Computed values

low-density amorphous InGaZnO₄ (5.24 g/cm³), O atom (bonded to 2 Ga and 1 Zn; 3.61 Å from the defect) at an O vacancy (charge 0; the missing O was bonded to 1 Ga and 2 Zn; nearest metals Ga at 1.6 Å, Zn at 1.7 Å, Zn at 2.1 Å, Zn at 2.9 Å and Ga at 3.0 Å) by LAK on r2SCAN geometries (remark: such values missed their lab check; a learned potential made the glass; includes a lasting rearrangement of the glass) → ¹⁷O NMR quadrupolar coupling parameter C_Q -3.78 MHz
SiO₂ (amorphous, 4.1 surface OH per nm²), C atom (in a molecule with no bond to the surface; bonded to H, 2 C and Hf; one of 5 alike) of intact adsorbed HfCp(NMe2)3, surface coverage 0.69 nm⁻² by r2SCAN ΔSCF on r2SCAN+rVV10 geometries (remark: not checked against measurements; one small patch, and a learned potential made the glass; the surface is metastable, as it has a lower form; at best metastable, as a reacted form is lower) → C 1s CLS (zero at C attached to H, 2 C and Hf in gas-phase Hf(C5H5)(NMe2)3) 0.64 eV, initial-state part of the C 1s shift (relative to C bonded to H, 2 C and Hf in gaseous HfCp(NMe2)3) 1.11 eV, final-state (screening) part of the C 1s shift (relative to C bonded to H, 2 C and Hf in gaseous HfCp(NMe2)3) -0.47 eV